DFT results

formula; symmetry; case; functional; result
Y2RuCoSi2; P-4m2; neutral Si-on-Co antisite, 24-atom cell, from the pure elements; DFT-r2SCAN; defect formation energy 1.27 eV
PbInClI₂; Cmcm; two-dimensional (2D) nanosheet, 3 monolayers; r2SCAN+rVV10; harmonic mean of the directional hole effective masses 0.864 m_0
CaIrIn4; Pmma; -; DFT-PBEsol; average volume per atom 22.7 Å3/atom
CrSr₂BaF₈; P1̄; neutral vacant Sr site, 36-site supercell; HISS; "calculated largest energy gap near the Fermi level 5.330 eV; calculated energy separation between the highest filled and lowest empty states 5.330 eV; total spin moment m_s of the cell 10 Bohr magnetons; maximum site-projected spin moment 3.295 Bohr magnetons"